1. metathesis reaction InF3 + SnCl4 → InClF2 + SnCl3F in the gas phase: PBE0-D3(BJ) on a saddle from the learned potential OrbMol-v2 (remark: not checked against measurements; DFT didn't confirm this saddle) zero-point-exclusive TS energy relative to the reactants at infinite separation (S = 0 path, elementary step 2 of 2) -89.0 kJ mol⁻¹
2. h-BN (space group P6_3/mmc), C–H defect pair (C_{B}–H_{i}), at the measured lattice, charge +1, spin 1/2, about C3v symmetry, nucleus: B with 3 N at 1.44 to 1.46 Å, 4.59 Å from the atom with the most spin, mean of 3 alike: r²SCAN on HSE06 geometries (remark: this charge is never the stable one) ¹¹B quadrupolar coupling constant C_Q 3.73 MHz, Voronoi spin population of the atom 0.000 electrons
3. F-covered AlN(0001) (3 F per 4 topmost Al), Ga atom (in C2H6Ga; bonded to 2 C, and to 2 F of the surface) of reacted GaMe3 (split into C2H6Ga (on Al and F) and CH3 (on Al)), coverage 1.00 per nm²: HSE06 ΔSCF on r²SCAN+rVV10 geometries (remark: not checked against measurements; the slab has an unscreened polarization field; other products may be lower) shift in gallium 2p3/2 core-electron binding energy (ΔCEBE) from Ga bonded to 3 C in the free Ga(CH₃)₃ molecule 1.32 eV
4. unsupported 6-cation-layer HfO2 (010) slab cleaved from the antipolar Pbca phase, indexed on a 10.0 × 5.2 × 5.0 Å cell, with 2 × (O replaced by 2 F) on each face per 50 Å² cell: LDA on r²SCAN+rVV10 geometries (remark: not checked against measurements) γ_surf (mean of both faces, relative to the crystal and free HF and H2O at 0 K) 0.1 J/m², ΔE vs. bulk m-phase (P21/c) and free HF and H2O at 0 K 47.5 meV per cation, energy of the parent bulk crystal relative to the bulk monoclinic (P21/c) phase 28.9 meV per cation, magnitude of the vacuum-level step across the film 0.00 eV